Computed values

1. SrCaZn₂Ge₂ in P3̄m1: r²SCAN Sr 4d projected DOS at the Fermi level (states/eV per Sr atom) 0.24, Ca 3d projected DOS at the Fermi level (states/eV per Ca atom) 0.13, Zn 3d projected DOS at the Fermi level (states/eV per Zn atom) 0.002, Ge 4s projected DOS at the Fermi level (states/eV per Ge atom) 0.001, Ge 4p projected DOS at the Fermi level (states/eV per Ge atom) 0.056
2. Ba₂In₂Sn₃ in C2/m: r²SCAN Ba 5d projected DOS at the Fermi level (states/eV per Ba atom) 0.40, In 5s projected DOS at the Fermi level (states/eV per In atom) 0.089, In 5p projected DOS at the Fermi level (states/eV per In atom) 0.22, Sn 5s projected DOS at the Fermi level (states/eV per Sn atom) 0.051, Sn 5p projected DOS at the Fermi level (states/eV per Sn atom) 0.35
3. CaMg₂Ga₄ in C2/c: r²SCAN Ca 3d projected DOS at the Fermi level (states/eV per Ca atom) 0.24, Ga 4s projected DOS at the Fermi level (states/eV per Ga atom) 0.062, Ga 4p projected DOS at the Fermi level (states/eV per Ga atom) 0.38
4. K₄Au₈Ga in C2/m: r²SCAN Au 5d projected DOS at the Fermi level (states/eV per Au atom) 0.063, Ga 4s projected DOS at the Fermi level (states/eV per Ga atom) 0.057, Ga 4p projected DOS at the Fermi level (states/eV per Ga atom) 0.35
5. HfCoSi in Pnma: r²SCAN Hf 5d projected DOS at the Fermi level (states/eV per Hf atom) 0.51, Co 3d projected DOS at the Fermi level (states/eV per Co atom) 0.50, Si 3p projected DOS at the Fermi level (states/eV per Si atom) 0.12
6. CoNi₁₄As in Amm2: r²SCAN Co 3d projected DOS at the Fermi level (states/eV per Co atom) 1.00, Ni 3d projected DOS at the Fermi level (states/eV per Ni atom) 1.04, As 4s projected DOS at the Fermi level (states/eV per As atom) 0.070, As 4p projected DOS at the Fermi level (states/eV per As atom) 0.28
7. LaRhPb in P6̄2m: r²SCAN La 5d projected DOS at the Fermi level (states/eV per La atom) 0.96, La 4f projected DOS at the Fermi level (states/eV per La atom) 0.14, Rh 4d projected DOS at the Fermi level (states/eV per Rh atom) 0.63, Pb 6s projected DOS at the Fermi level (states/eV per Pb atom) 0.023, Pb 6p projected DOS at the Fermi level (states/eV per Pb atom) 0.92
8. Ag₄ZnIn in C2/m: r²SCAN Ag 4d projected DOS at the Fermi level (states/eV per Ag atom) 0.035, Zn 3d projected DOS at the Fermi level (states/eV per Zn atom) 0.005, In 5s projected DOS at the Fermi level (states/eV per In atom) 0.087, In 5p projected DOS at the Fermi level (states/eV per In atom) 0.40